Computed values

Formula	Symmetry	Case	Method	Remark	Result	experiment
Ga3AlN4	C2/m	-	PBE	-	mean distance from Ga to its 6 nearest neighbours 2.123 Å	-
Al$_2$BiScO$_6$	R3, no. 146	-	PBEsol0	-	calculated widest gap near the Fermi level 4.800 eV; calculated gap between filled and empty levels 4.800 eV	-
BiSb$_3$O$_4$Br$_4$	I4mm, no. 107	-	PBE+D3(BJ)	-	electron effective mass 0.38 electron masses	-
GaIn$_3$Te$_2$Se$_2$	Cm, no. 8	-	PET-OMat-S+D3(BJ) (machine-learned potential)	without LO-TO splitting	highest zone-center phonon 237 cm⁻¹	-
HfBaTe$_3$	Pnma, no. 62	(1 0 0)-oriented surface, 16.1 Å film	PBEsol	-	calculated smallest direct gap 0.704 eV	-
Ni$_2$YB$_2$C	I4/mmm, no. 139	-	PBEsol	-	lattice constant a 3.505 Å; lattice constant c 10.31 Å	a = 3.53, c = 10.57 Å (body-centered tetragonal, single crystal, x-ray diffraction)
SiSSe	P1	-	MACE-MPA-0 (machine-learned potential)	-	volume 25.4 Å³ per atom	-
La2AlGaO6	R-3	-	MACE-MPA-0+D3(BJ) (machine-learned potential)	doubtful: the cell and its end members may not have kept one structure	energy of mixing from LaGaO3 and LaAlO3 in the R-3c structure 3.217 meV/atom	-
ordered Sn$_{0.5}$Ge$_{0.5}$Sb	I-42d, no. 122	(1 1 0)-oriented surface, 11.5 Å film	PBEsol	-	surface energy 0.38 J/m²	-
NbW3Se8	Pmm2	neutral Nb-on-W antisite (site 1 of 3), 24-atom cell	GFN1-xTB (tight binding)	-	density of states within about 0.4 eV of the Fermi level 0.526 states/eV per atom	-
BaSi	-	(100) film, about 7 Å thick, with Ca for the outermost Ba	PBEsol	-	mean distance to the nearest neighbour 2.787 Å; height between the outermost atoms 4.586 Å; distance from a replaced site to the nearest atom of the rest of the film 3.032 Å	-
Pt2Mo-type Ni$_2$V	-	(0 1 0)-oriented surface, 8.8 Å film	optB86b-vdW	-	density of states within about 0.2 eV of the Fermi level 1.277 states/eV per atom	-
Sn$_2$TiS$_3$Se$_3$	R3, no. 146	2D sheet, 2 layers	LDA	-	calculated band gap 0.00 eV	-
MoTi	-	(010)-oriented slab, about 12 Å thick ({110} on the underlying cubic axes), with Al for the outermost Ti	PBEsol	-	density of states within about 0.2 eV of the Fermi level 1.018 states/eV per atom	-
LaLuB12	Fm-3m	-	r2SCAN	-	density of states within about 0.4 eV of the Fermi level 0.128 states/eV per atom	-
rutile-type NiF$_2$	-	neutral Ni vacancy, 24-atom cell	SCAN	-	net spin moment of the cell 0.000 μB; largest spin moment on one atom 1.886 μB	-